Simulation summary

Compound, Symmetry, Case, Theory, Remark, Result
ZrCuGe, "I4/mmm, no. 139", -, hybrid DFT (HSE06), -, D(E) averaged from about 0.2 eV below to about 0.2 eV above EF 0.230 states/eV per atom
Cu3Pt, "Cmmm, no. 65", -, hybrid DFT (HSE06), -, D(E) averaged from about 0.2 eV below to about 0.2 eV above EF 0.229 states/eV per atom; mean Fermi velocity ⟨vF⟩ 9.412 10⁵ m/s
RhIr2, I4/mmm, on the lattice of RhCu2, DFT (r2SCAN), -, D(E) averaged from about 0.2 eV below to about 0.2 eV above EF 0.826 states/eV per atom; mean Fermi velocity ⟨vF⟩ 7.274 10⁵ m/s; polarization-averaged intraband plasma energy 10.81 eV; basal-plane Drude plasma energy ħω_p 11.24 eV; ωp ∥ c 9.892 eV; direction-averaged ρλ 3.704 10⁻¹⁶ Ω m²
TiPSe, "Immm, no. 71", -, DFT-PBEsol, -, D(E) averaged from about 0.2 eV below to about 0.2 eV above EF 0.142 states/eV per atom; G_VRH 93.57 GPa; Young's modulus E in the Hill approximation 224.7 GPa; isotropic Poisson ratio (VRH) 0.201; longitudinal wave velocity of the polycrystalline aggregate 6.775 km/s; transverse elastic wave velocity in the polycrystal 4.145 km/s
Ga3SbNAs3, Pmm2, -, hybrid DFT (HSE06), -, D(E) averaged from about 0.2 eV below to about 0.2 eV above EF 0.263 states/eV per atom
Sn3Si4C3, "R3m, no. 160", biaxially strained by +2% in the (0001) plane, DFT (LDA), doubtful, D(E) averaged from about 0.2 eV below to about 0.2 eV above EF 0.184 states/eV per atom
CdRh3Ca2, "R-3m, no. 166", lattice fixed to that of Ca2Rh3Zn, DFT (r2SCAN), -, D(E) averaged from about 0.2 eV below to about 0.2 eV above EF 0.605 states/eV per atom
Ca4AuCu, I422, +2% biaxial strain in the (001) plane, hybrid DFT (HSE06), -, D(E) averaged from about 0.2 eV below to about 0.2 eV above EF 0.595 states/eV per atom; strain energy 3.897 meV per atom; avg. in-plane stress (+ = tension) 0.890 GPa
Ru2CaGeAs, "I4mm, no. 107", biaxially strained by +1% in the (100) plane, DFT-PBEsol, -, D(E) averaged from about 0.2 eV below to about 0.2 eV above EF 0.556 states/eV per atom; strain energy 2.185 meV per atom; avg. in-plane stress (+ = tension) 1.942 GPa
Ga3Co4Fe, "P4/mmm, no. 123", -, PBEsol+SOC, -, D(E) averaged from about 0.2 eV below to about 0.2 eV above EF 0.529 states/eV per atom; highest spin magnetic moment among all atomic sites 2.762 μB; max. abs. orbital moment on a single atom 0.051 μB
CoAlGe, P4/nmm, -1% biaxial strain in the (110) plane, r2SCAN+SOC, -, D(E) averaged from about 0.2 eV below to about 0.2 eV above EF 0.323 states/eV per atom; highest spin magnetic moment among all atomic sites 0.647 μB; max. abs. orbital moment on a single atom 0.024 μB
In3BiTe6, "R3m, no. 160", -, r2SCAN+rVV10, -, D(E) averaged from about 0.2 eV below to about 0.2 eV above EF 0.234 states/eV per atom